Computed values

formula	theory	stiffness matrix element C44 [GPa]	stiffness matrix element C55 [GPa]	stiffness matrix element C66 [GPa]
demicheleite-(I) (BiIS)	r2SCAN+rVV10	22.9	5.2	9.2